compound & functional & remark & log10 of the forward rate constant in s⁻¹ (200 °C) & log10 of the forward rate constant in s⁻¹ (300 °C) & log10 of the forward rate constant in s⁻¹ (400 °C) & log10 of the backward rate constant in s⁻¹ (300 °C, per site at unit coverages) \\
\hline
dissociation of adsorbed SiH$_{2}$I into SiH$_{2}$* and I* on Si-terminated t-MoSi$_{2}$(112) (tetragonal) & harmonic transition-state theory on r2SCAN+rVV10//rev-vdW-DF2 & the same calculation in rev-vdW-DF2 missed its lab check on barriers & 7.8 & 8.6 & 9.2 & 3.7 \\
the reaction CH3CH2C* → CH3CHC* + H* on N/Ti-terminated TiN(100) & harmonic transition-state theory on r2SCAN+rVV10//rev-vdW-DF2 & the same calculation in rev-vdW-DF2 missed its lab check on barriers & 3.7 & 5.3 & 6.4 & 8.3 \\